First-principles data

## potassium vanadium antimonide (space group P6/mmm, no. 191), In at the Sb position (In_{Sb}) (3-fold site), sublattice concentration 1/15
PBEsol+DMFT results
maximum dynamically screened moment of a d shell in the paramagnetic state: 0.321 μ_B
maximum instantaneous local moment of a d shell: 1.917 μ_B

## (0 1 0) alpha-osmium tetraphosphide surface, film 4.7 angstroms in thickness
HISS results
calculated energy band gap: 1.12 eV
experiment: bulk OsP4 (r, CdP4 type, P21/c): band gap 0.4 eV (powder, 300 to 500 K, thermal gap, twice the resistivity activation energy, resistivity vs temperature)

## (1 1 0) K2MnHgCl6 surface (space group P-1, no. 2), film 10.8 angstroms in thickness
DFT-PBEsol results
remark: not the ground state
conduction band minimum below the vacuum level: 4.50 eV

## B3N2As (space group I-4m2, no. 119)
DFT-r2SCAN results
lattice parameter a: 2.845 Å
cell length c: 12.15 Å

## (1 1 1) Sc6Ga2N surface (space group Fm-3m, no. 225), film 15.0 angstroms in thickness
PET-MAD-S 1.6 (machine-learned potential) results
surface energy: 1.38 J m⁻²

## HfNi2Si2 (space group I4/mmm, no. 139), Al at the Ni position (AlNi), sublattice concentration 1/10
SevenNet-l3i5 (machine-learned potential) results
substitution energy E_sub: 1.22 eV

## ordered Rb0.5K0.5SbS2 (space group C2, no. 5), Ge at the Sb position (GeSb) (site 2 of 2), sublattice concentration 1/8
DFT-PBEsol results
cell spin magnetic moment: 1 μ_B
highest spin moment of any atom: 0.183 μ_B

## Pd4Cu3Sn2 (space group C2/m, no. 12)
DFT-r2SCAN results
electronic density of states near the Fermi level (within about 0.4 eV): 0.300 states/eV per atom

## Mg2FeGa3 (space group P63/mmc, no. 194), neutral Mg on the Ga site (MgGa), 36-atom supercell, referenced to the pure elements
DFT-HSE06 results
remark: doubtful: it includes the strain energy of another functional's geometry
formation enthalpy: 0.67 eV

## CaTlInPbBr6 (space group R3, no. 146)
DFT-HSE06 results
calculated energy band gap: 3.90 eV

## Ag7Al3 (space group P-1)
N12 results
remark: doubtful: it includes the strain energy of another functional's geometry
ΔEf: -0.04 eV/atom

## CsRb2Au3As2 (space group R-3m, no. 166), neutral missing As atom (VAs), 32 atoms per supercell
TASK results
highest spin moment of any atom: 0.016 μ_B